Calculated properties

formula	symmetry	theory	electron effective mass along b [mₑ]	effective electron mass at 5° to the [101] direction [mₑ]	effective electron mass at 17° to the [10−1] direction [mₑ]
ZnCuBr3	C2/m	r2SCAN+rVV10	0.27	0.32	0.40